Calculated properties

Mg2ZrO4 (C2/m), (010) surface, 5.0 Å film
functional: hybrid DFT (HSE06)
surface energy per unit area: 1.7 J m⁻²

Mg2Pd(1 0 0) surface (I4/mcm), 6.3 Å slab
functional: mBEEF
calculated energy gap: 0.0 eV

Nb5Mo4 (P-3m1), (10-10) surface, 7.8 Å film
functional: r2SCAN+SOC
remark: doubtful: it includes the strain energy of another functional's geometry
surface energy per unit area: 3.0 J m⁻²

TaW3Se7Te (P3m1), neutral vacancy on the tungsten sublattice (site 3 of 3), 48 atoms per supercell
functional: r2SCAN+rVV10
mean radial displacement of the defect's first coordination shell (positive outward): 0.016 Å
maximum host-atom displacement Δr_max: 0.091 Å

Pd2B(1 1 0) surface (Pnnm), 3.5 Å slab
functional: r2SCAN+SOC
remark: doubtful: it includes the strain energy of another functional's geometry
surface energy per unit area: 1.5 J m⁻²

CoPd2Ni (R3m)
functional: PET-OMat-S (machine-learned potential)
G_Hill: 72.02 GPa
E_Hill: 189.5 GPa
elastic tensor component C11: 284.8 GPa
elastic tensor component C12: 129.1 GPa
elastic tensor component C13: 100.9 GPa
elastic tensor component C33: 306.9 GPa

Li4HfTi3Rh4Pb4 (P-43m)
functional: hybrid DFT (HSE06)
volume per atom: 16 Å³/atom

Mg3N2 (Ia-3), Sr substituting for Mg, 1 in 24
functional: BEEF-vdW
remark: doubtful: it includes the strain energy of another functional's geometry
ΔE_sub: 1.7 eV

Al27CuNi17 (R3m)
functional: HISS
electronic DOS in a window of about ±0.4 eV centered on the Fermi energy: 0.195 states/eV per atom

AgPbAsS3(0 0 1) surface (P2_1/c), 10.8 Å slab
functional: TM
electron affinity (EA): 3.7 eV

Co5PtAl6 (Cmmm), neutral vacancy on the cobalt sublattice (site 2 of 3), 36 atoms per supercell
functional: hybrid DFT (HSE06)
electronic DOS in a window of about ±0.4 eV centered on the Fermi energy: 0.288 states/eV per atom
spin polarization near the Fermi level: -8.47 %
cell spin magnetic moment: 11.91 Bohr magnetons
maximum site-projected spin moment: 1.295 Bohr magnetons

Y2Sc12Se15S (P-4m2)
functional: HISS
electronic DOS in a window of about ±0.4 eV centered on the Fermi energy: 0.323 states/eV per atom

InGaAs2 (Pmm2), aluminum substitutional on indium (site 1 of 2), 1 out of 6
functional: GW (G0W0 from HSE06)
calculated largest Eg near the Fermi energy: 1.078 eV
calculated E_gap (HOMO-LUMO): 1.078 eV
measured: Ga0.5In0.5As (alloy, F-43m): band gap = 0.72 eV (polycrystal, 300 K, direct, n = 5e16 to 2.5e18 cm-3, photoconductivity)

LaZrSbO6(11-20) surface (P312), 10.8 Å slab
functional: hybrid DFT (HSE06)
calculated smallest direct gap: 4.562 eV

Sc3ZrSn2N2 (P3m1), molybdenum substitutional on zirconium, 1 out of 4
functional: r2SCAN+SOC
remark: doubtful: it includes the strain energy of another functional's geometry
ΔE_sub: 2.4 eV

AgGaP2S6 (C2), two-dimensional structure, 2-layer stack
functional: DFT (r2SCAN)
valence band maximum below the vacuum level: 6.0 eV

Ga2AsSb(1 0 0) surface (P2_1), 11.4 Å slab
functional: WC
remark: doubtful: it includes the strain energy of another functional's geometry
surface energy per unit area: 0.5 J m⁻²

In3Ga3Al2P8 (Pmm2), neutral aluminum-on-indium antisite (site 2 of 2), pure-element reservoirs, 64-atom supercell
functional: hybrid DFT (HSE06)
remark: doubtful: it includes the strain energy of another functional's geometry
formation enthalpy: -0.9 eV

Al2PSb (R3m), (11-20) surface, 10.3 Å film
functional: DFT (LDA)
remark: doubtful: it includes the strain energy of another functional's geometry
surface energy per unit area: 0.7 J m⁻²

dicesium uranium hexabromide(1 1 1) surface (Fm-3m), 12.7 Å slab
functional: MGGAC
total magnetic moment per atom: 0.2 μ_B/atom

Y2PdAs2(11-20) surface (P6_3mc), 8.5 Å slab
functional: HISS
remark: doubtful: this k-mesh is coarse for a metal
electron affinity (EA): 3.4 eV

Ca2Pt3AgGe4 (P-4m2), neutral vacancy on the platinum sublattice (5-fold site), pure-element reservoirs, 30-atom supercell
functional: hybrid DFT (HSE06)
remark: doubtful: it includes the strain energy of another functional's geometry
formation enthalpy: 2.4 eV

PdAuIn2 (Fm-3m)
functional: rev-vdW-DF2
calculated energy gap: 0.0 eV

PtAu3, (110)-oriented film, t_film ≈ 8 Å, surface ∥ parent {100}_cubic, outermost Au → Ag
functional: DFT (LDA)
electronic DOS in a window of about ±0.2 eV centered on the Fermi energy: 0.397 states/eV per atom

K2Pt (Fm-3m)
functional: PBE0
calculated largest Eg near the Fermi energy: 2.838 eV
calculated E_gap (HOMO-LUMO): 2.838 eV

Cs4RuO4, (010)-oriented film, thickness: approx. 13 Å, indexing: ordered cell
functional: DFT (r2SCAN)
total magnetic moment per atom: 0.2 μ_B/atom

MnFe2Al3, (101)-oriented film, ~8 Å thick ({310} of the parent cubic lattice)
functional: DFT-PBEsol
work function: 4.2 eV

W4Mo5 (I4/mmm)
functional: SOGGA
electronic DOS in a window of about ±0.2 eV centered on the Fermi energy: 0.538 states/eV per atom

YScRuAg (P4mm)
functional: hybrid DFT (HSE06)
calculated energy gap: 0.0 eV

HfPt4Se10 (P-3m1), neutral native platinum interstitial, 45 atoms per supercell
functional: r2SCAN+D3(BJ)
electronic DOS in a window of about ±0.4 eV centered on the Fermi energy: 0.170 states/eV per atom

Co2FeSi (Fm-3m), Cr substituting for Fe, 1 in 8
functional: PBEsol+DMFT
largest long-lived d-shell local moment in the paramagnetic state: 2.902 Bohr magnetons
largest equal-time local magnetic moment of any d shell: 3.263 Bohr magnetons

La2Pt5Zn5 (Pmmm), neutral vacancy on the lanthanum sublattice (next to 10 Pt and 8 Zn), 24 atoms per supercell
functional: BEEF-vdW
electronic DOS in a window of about ±0.4 eV centered on the Fermi energy: 0.423 states/eV per atom